First-principles data

rhombohedral Rb2InBiI6 (R3, no. 146), at 1 GPa by LDA (remark: without LO-TO splitting) -> highest zone-center phonon frequency 122 cm-1
orthorhombic LaNi3Zn2 (Cmmm, no. 65) by PBEsol (remark: without LO-TO splitting) -> highest zone-center phonon frequency 273 cm-1
cubic Mg4Se3O (P-43m, no. 215), in the Mg4Te3O lattice by HSE06 (remark: without LO-TO splitting) -> highest zone-center phonon frequency 305 cm-1
Zr2RuIn (P4/mmm) by PET-OMAD-S (machine-learned potential) (remark: without LO-TO splitting) -> highest zone-center phonon frequency 207 cm-1
orthorhombic AlB2As3 (Imm2, no. 44) by PBEsol (remark: without LO-TO splitting) -> highest zone-center phonon frequency 638 cm-1
rhombohedral Mo4Pt (R-3m, no. 166) by r2SCAN (remark: without LO-TO splitting) -> highest zone-center phonon frequency 238 cm-1
Mn2CoGe (F-43m), -3% biaxial strain in the (001) plane, other dimensions held by HSE06 (remark: doubtful: the run may have ended in a false, metastable or unconverged electronic or spin state; without LO-TO splitting) -> highest zone-center phonon frequency 301 cm-1
tetragonal AcCuOTe (P4/nmm, no. 129) by r2SCAN+D4 (remark: without LO-TO splitting) -> highest zone-center phonon frequency 405 cm-1
orthorhombic ScGe2 (Cmcm, no. 63), biaxial ε∥ = -1%, (001) plane by HSE06 (remark: without LO-TO splitting) -> highest zone-center phonon frequency 286 cm-1
B19 TiPt (Pmma, no. 51) by PBEsol (remark: without LO-TO splitting) -> highest zone-center phonon frequency 258 cm-1
SrPd2In (P63/mmc) by PBEsol (remark: without LO-TO splitting) -> highest zone-center phonon frequency 189 cm-1
tetragonal La5Ag (P4/mmm, no. 123) by r2SCAN (remark: without LO-TO splitting) -> highest zone-center phonon frequency 96 cm-1
monoclinic PbSb2O6 (C2/m, no. 12) by r2SCAN (remark: without LO-TO splitting) -> highest zone-center phonon frequency 764 cm-1
monoclinic NiBi2 (C2/m, no. 12), at 0.5 GPa by r2SCAN (remark: without LO-TO splitting) -> highest zone-center phonon frequency 212 cm-1
monoclinic Ca2SeS2 (C2/m, no. 12) by PBEsol (remark: without LO-TO splitting) -> highest zone-center phonon frequency 269 cm-1
ZrVAl2 (P4/mmm) by PBEsol (remark: without LO-TO splitting) -> highest zone-center phonon frequency 331 cm-1
orthorhombic SrSn4Se5 (Immm, no. 71), uniaxial strain ε = -2% along [010] by PBEsol (remark: without LO-TO splitting) -> highest zone-center phonon frequency 205 cm-1
tetragonal LaIrGa3 (I4mm, no. 107), in the LaNiGa3 lattice by PBEsol (remark: without LO-TO splitting) -> highest zone-center phonon frequency 265 cm-1
InAl3P3Bi (P3m1) by HSE06 (remark: without LO-TO splitting) -> highest zone-center phonon frequency 451 cm-1
LuAlSn (P-6m2) by HSE06 (remark: without LO-TO splitting) -> highest zone-center phonon frequency 220 cm-1
hexagonal Ta3In3Al2 (P-62m, no. 189) by SevenNet-l3i5 (machine-learned potential) (remark: without LO-TO splitting) -> highest zone-center phonon frequency 269 cm-1
orthorhombic CaH4O2BrCl (Imm2, no. 44) by PBEsol (remark: without LO-TO splitting) -> highest zone-center phonon frequency 3436 cm-1
GaAl3P2Bi2 (R3m), +1.5% biaxial strain in the (0001) plane, other dimensions held by SG4 (remark: without LO-TO splitting) -> highest zone-center phonon frequency 410 cm-1
tetragonal Al4PAs2Sb (I-42m, no. 121), +3% [100] uniaxial strain, lateral dimensions fixed by GFN1-xTB (tight binding) (remark: without LO-TO splitting) -> highest zone-center phonon frequency 390 cm-1
hexagonal ordered Zr0.5Ti0.5As (P63mc, no. 186) by PBEsol (remark: without LO-TO splitting) -> highest zone-center phonon frequency 296 cm-1
rhombohedral Ba2CuO2I (R-3m, no. 166) by r2SCAN (remark: without LO-TO splitting) -> highest zone-center phonon frequency 646 cm-1
BaB2C2 (I4/mcm) by PET-OMAD-S (machine-learned potential) (remark: without LO-TO splitting) -> highest zone-center phonon frequency 1263 cm-1
orthorhombic MgHg3S3Te (Pmn21, no. 31), in the CdHg3S3Te lattice by PBEsol (remark: without LO-TO splitting) -> highest zone-center phonon frequency 322 cm-1
monoclinic Ca3S2BrCl (Cm, no. 8) by LDA (remark: without LO-TO splitting) -> highest zone-center phonon frequency 297 cm-1
Ag2TiF6 (P-31m) by AM05 (remark: without LO-TO splitting) -> highest zone-center phonon frequency 578 cm-1
rhombohedral RbReCl6 (R-3, no. 148) by SevenNet-0 (machine-learned potential) (remark: without LO-TO splitting) -> highest zone-center phonon frequency 329 cm-1
orthorhombic CdY3N (Pmmm, no. 47) by PBEsol (remark: without LO-TO splitting) -> highest zone-center phonon frequency 420 cm-1